DFT results

crystal & symmetry & system & theory & result \\
\hline
tetragonal Y$_3$Ir$_2$Au & P4/mmm & recoil-free γ-ray resonance absorption by iridium-193 & r²SCAN & nuclear quadrupole splitting of Ir -0.04 mm/s \\
monoclinic VRh$_6$Ir$_2$ & C2/m & recoil-free γ-ray resonance absorption by iridium-193 & r²SCAN & nuclear quadrupole splitting of Ir 0.62 mm/s; main component V$_{zz}$ of the EFG tensor at Ir 3.90 ×10²¹ V/m²; EFG asymmetry parameter η at the Ir site 0.37 \\
tetragonal LaNiAuGa$_2$ & P4/nmm & recoil-free γ-ray resonance absorption by gold-197 & r²SCAN & nuclear quadrupole splitting of Au -0.49 mm/s; main component V$_{zz}$ of the EFG tensor at Au -4.64 ×10²¹ V/m²; EFG asymmetry parameter η at the Au site 0.00 \\
BaAuZn & Immm & 197Au Mössbauer spectrum & r²SCAN & nuclear quadrupole splitting of Au 2.80 mm/s; main component V$_{zz}$ of the EFG tensor at Au 25.9 ×10²¹ V/m²; EFG asymmetry parameter η at the Au site 0.34 \\